[r2SCAN+rVV10] Ca-Si co-doped wurtzite GaN with 8.33% Ca and 8.33% Si on the cation sites, (0001) film at +2% biaxial strain, one quasi-random Ga40Ca4Si4N48 cell, single domain (remark: not checked against measurements): piezoelectric constant e33 = 1.12 C/m², piezoelectric constant e31 = -0.23 C/m², piezoelectric constant e15 = -0.21 C/m², piezoelectric constant e31,f of a clamped film = -0.59 C/m²